DFT results

Calculations on tetragonal YAgTe₂O₈ in I4̄, no. 82 (at 300 K) with r2SCAN yield a frequency below which heat is carried in 100 nm grains (50%) of 59 cm-1 and a frequency below which heat is carried in 100 nm grains (90%) of 240 cm-1.

Calculations on tetragonal HgBeTe₂ in I4̄2d, no. 122 (at 300 K) with r2SCAN+rVV10 yield a frequency below which heat is carried in 100 nm grains (50%) of 35 cm-1 and a frequency below which heat is carried in 100 nm grains (90%) of 122 cm-1.